1. Sc<sub>3</sub>Ru<sub>5</sub>Si<sub>2</sub> (P4/mbm): r2SCAN nearest-neighbour Ru–Si distance 2.33 Å, nearest-neighbour Sc–Ru distance 2.70 Å, nearest-neighbour Sc–Si distance 2.76 Å